First-principles data

O substituting for N (site 2 of 4) in Zr8CN7 [P-1] (1 in 14) was studied in DFT-PBE, where its substitution energy equals -1.63 eV. Within HSE06@PBE, the (10-10) face of mercury selenide (HgSe) [P3_221, No. 154] (8.7 Å slab) is found to have an electron affinity of 4.38 eV. the SnSiGe2(110) surface [I-42d, No. 122] (4.2 Å layer with hydrogen surface passivation) was studied in DFT-PBE, where its ionization potential equals 4.99 eV. Within DFT-r2SCAN, a sheet of Pb3GeSe4 is found to have a mean electron mass of 0.24 electron masses. Within DFT-PBE, spinel cadmium thioaluminate [Fd-3m, No. 227] is found to have a density of 3.513 g/cm³, a mean distance to the nearest neighbour of 2.458 Å, a lattice constant a of 10.37 Å and a mean distance from Al to its 6 nearest neighbours of 2.450 Å. Experimentally, it has a density of 3.65 g/cm³ (spinel, metastable high-pressure phase, X-ray density) and a = 10.24 Å (spinel, high-pressure phase made at 4.5 GPa and 400 C). A neutral S vacancy (site 3 of 6) in TaWMoS6 [Cm] (27-atom cell) was studied in optB88-vdW (remark: doubtful), where its density of states within about 0.4 eV of the Fermi level equals 0.333 states/eV per atom. Within DFT-r2SCAN, a C-on-N substitution (C_N) (site 1 of 2) in Ti2N2O [Cc, No. 9] (doped with 8.33% carbon) is found to have a lattice constant a of 8.747 Å, a lattice constant b of 5.173 Å, a lattice constant c of 5.571 Å, a mean distance from the doped site to its 4 nearest neighbours of 2.113 Å and a change in volume per atom of 0.805 %. Within DFT-PBE, neutral interstitial O (O_i) in HZO (HfZrO4) [Pc, No. 7] (24-atom host supercell) is found to have a largest shift of a host atom of 0.772 Å. the MgCdF4(100) surface [Cmmm, No. 65] (3.5 Å slab) was studied in DFT (LDA), where its ionization potential equals 7.01 eV. Within BLYP, the (001) surface of delta′-Ti2N [I41/amd] (6.7 Å film) is found to have a calculated band gap of 0.00 eV. Within DFT-r2SCAN, a Zn-on-Al substitution (Zn_Al) (next to 8 Al and 4 W) in NbWAl6 [P4/mmm, No. 123] (doped with 4.17% zinc) is found to have a density of states within about 0.4 eV of the Fermi level of 0.312 states/eV per atom. F substituting for O (site 2 of 3) in Li3CrO4 [Pmn21] (12.5% F) was studied in DFT-PBEsol, where its net spin moment of the cell equals 3 μB and its largest spin moment on one atom equals 1.716 μB. Cs3TlPb4Br12 [Pm] was studied in revPBE, where its calculated band gap equals 2.89 eV. Within vdW-DF-C09, a 2D sheet of WMoSe4 [Cm, No. 8] (2L) (remark: doubtful) is found to have an ionization potential of 5.16 eV. Within DFT-PBEsol, the TaNbN(11-20) surface [P3m1, No. 156] (7.7 Å slab) is found to have a density of states within about 0.2 eV of the Fermi level of 0.623 states/eV per atom. Within PBE+D3(BJ), the (110) surface of half-Heusler MgCuBi [F-43m] (9.0 Å film) is found to have a work function of 3.92 eV.